{"compound": "RbCuF3", "space_group": "I4/mcm", "method": "GGA-PBEsol", "N(E) within ~0.2 eV of EF [states/eV per atom]": 0.261}
{"compound": "Al4InTi3N8", "space_group": "P3m1", "method": "PET-OMat-S (machine-learned potential)", "B0 [GPa]": 169}
{"compound": "FeRuTi6", "space_group": "I4/mmm", "system": "(100) facet, 8.5-Å-thick slab", "method": "HSE", "workfunction [eV]": 4.08}
{"compound": "Zn4FeZr5", "space_group": "P4/mmm", "system": "(110) facet, 9.2-Å-thick slab", "method": "HSE", "workfunction [eV]": 3.99}
{"compound": "purple gold (AuAl2)", "method": "GGA-PBEsol", "N(E) within ~0.4 eV of EF [states/eV per atom]": 0.297}
{"compound": "Ir3Mn2CrTi6", "space_group": "Cmmm", "method": "HSE", "calculated electronic band gap [eV]": 0.00}
{"compound": "In4CuPd15", "space_group": "P4/mmm", "system": "neutral nitrogen in an interstitial position, 40-atom supercell, elemental reference states", "method": "r²SCAN", "formation energy [eV]": 1.52}
{"compound": "ordered CaGa0.5Al0.5", "space_group": "Cmcm", "method": "r²SCAN", "cell parameter a [Å]": 9.260, "lattice parameter b [Å]": 7.665, "cell parameter along the c axis [Å]": 5.539}
{"compound": "PtIrCaSi2", "space_group": "P4/nmm", "method": "HSE", "N(E) within ~0.4 eV of EF [states/eV per atom]": 0.294}
{"compound": "Fe2MnTi3", "space_group": "P4/mmm", "system": "neutral antisite manganese on the iron sublattice, 24-atom supercell, elemental reference states", "method": "MACE-MPA-0 (machine-learned potential)", "formation energy [eV]": 0.34}
{"compound": "ordered CdS0.2Se0.4Te0.4", "space_group": "Cm", "system": "(010) facet, 4.4-Å-thick slab", "method": "HSE", "⟨dNN⟩ [Å]": 2.575, "distance between the top and bottom atomic planes of the slab [Å]": 3.319, "shortest interatomic distance [Å]": 2.461}
{"compound": "CsCl-type PtSc", "system": "(110) facet, 13.8-Å-thick slab", "method": "r2SCAN+SOC", "N(E) within ~0.2 eV of EF [states/eV per atom]": 0.577}